{"compound": "wurtzite GaN alloyed with Nd at 8.33% of the cation sites", "system": "zero pressure, one Ga44Nd4N48 SQS", "method": "r²SCAN+rVV10", "remark": "not checked against measurements", "static dielectric tensor component ε_11 = ε_22 at constant strain (3 ∥ c)": 10.58, "static dielectric constant parallel to c at constant strain, ε_∥^S": 11.91}
{"compound": "oxygen-doped wurtzite Al0.75Sc0.25N (6.25% of the anion sites) with 2.08% compensating cation vacancies", "system": "zero pressure, one Al35Sc12N45O3 SQS", "method": "DFT (r2SCAN)", "static dielectric tensor component ε_11 = ε_22 at constant strain (3 ∥ c)": 8.89, "static dielectric constant parallel to c at constant strain, ε_∥^S": 11.54}
{"compound": "wurtzite Al0.83Sc0.17N alloyed with In at 8.33% of the cation sites", "system": "zero pressure, one Al36Sc8In4N48 SQS", "method": "r²SCAN+rVV10", "static dielectric tensor component ε_11 = ε_22 at constant strain (3 ∥ c)": 8.92, "static dielectric constant parallel to c at constant strain, ε_∥^S": 11.14}
{"compound": "hexagonal wurtzite AlN having Mg on 18.8% of its cation sites and compensating vacancies on 6.25% of its N sites", "system": "zero pressure, one Al39Mg9N45 SQS", "method": "DFT (PBEsol)", "static dielectric tensor component ε_11 = ε_22 at constant strain (3 ∥ c)": 8.67, "static dielectric constant parallel to c at constant strain, ε_∥^S": 10.91}
{"compound": "wurtzite GaN with Sc on 50% of the cation sites, with the dopants confined to every second basal plane", "system": "stress-free, Ga24Sc24N48 cell", "method": "DFT (r2SCAN)", "remark": "not checked against measurements", "static dielectric tensor component ε_11 = ε_22 at constant strain (3 ∥ c)": 11.78, "static dielectric constant parallel to c at constant strain, ε_∥^S": 13.27}
{"compound": "wurtzite GaN alloyed with Sc at 41.7% of the cation sites", "system": "(0001) film, -2% biaxial strain, one Ga28Sc20N48 SQS", "method": "r²SCAN+rVV10", "remark": "not checked against measurements", "static dielectric tensor component ε_11 = ε_22 at constant strain (3 ∥ c)": 10.58, "static dielectric constant parallel to c at constant strain, ε_∥^S": 12.48}
{"compound": "wurtzite AlN alloyed with In at 33.3% of the cation sites", "system": "(0001) film, -1% biaxial strain, one Al32In16N48 SQS", "method": "DFT (r2SCAN)", "remark": "not checked against measurements", "static dielectric tensor component ε_11 = ε_22 at constant strain (3 ∥ c)": 8.93, "static dielectric constant parallel to c at constant strain, ε_∥^S": 10.29}
{"compound": "wurtzite ZnO alloyed with Ca at 25% of the cation sites", "system": "(0001) film, 0% biaxial strain, one Zn36Ca12O48 SQS", "method": "DFT (r2SCAN)", "remark": "not checked against measurements", "static dielectric tensor component ε_11 = ε_22 at constant strain (3 ∥ c)": 8.42, "static dielectric constant parallel to c at constant strain, ε_∥^S": 10.42}